Simulation summary

Crystal; Symmetry; Case; Functional; Remark; Result
AlCo2Ta; #225; -1.5% uniaxial strain parallel to [110]; mBEEF; -; calculated band gap 0.0 eV
rock-salt ScN; -; -; DFT-PBEsol; -; density of states within about 0.2 eV of the Fermi level 0.031 states/eV per atom
ZrIr2Zn; P4/mmm; -; DFT-PBEsol; -; "elastic constant C33 311.3 GPa; elastic constant C44 99.95 GPa; Drude plasma energy (mean over directions) 4.036 eV; Drude plasma energy (in the basal plane) 3.819 eV; Drude plasma energy (along c) 4.438 eV; resistivity times mean free path, ρλ (mean over directions) 21.30 10⁻¹⁶ Ω m²"
AlW; #2; -; hybrid DFT (HSE06); doubtful: it includes the strain energy of another functional's geometry; formation energy 0.0 eV per atom